Within DFT (PBEsol), BaSrH2Br4 (Pm) is found to have an enthalpy of formation of -1.75 eV atom⁻¹. Within MACE-MPA-0 (machine-learned potential), Ca8 Mg1 Zn5 (Amm2) is found to have an enthalpy of formation of -0.14 eV atom⁻¹.